Computed values

HSE06 gives titanium in an interstitial position in zinc-blende GaAs (charge +1, spin 3/2, about Td symmetry, nucleus: As with 4 Ga at 2.39 to 2.46 Å, 5.02 Å from the atom with the most spin, mean of 4 alike) a ⁷⁵As nuclear quadrupole coupling constant of 36.5 MHz, an asymmetry parameter of the electric-field-gradient (EFG) tensor of 0.00, a Voronoi atomic spin population ρ of -0.004 electrons, a l = 0 projected spin population in the atom's PAW sphere of 0.001 electrons and a site-projected net spin of p character (PAW sphere) of -0.004 electrons.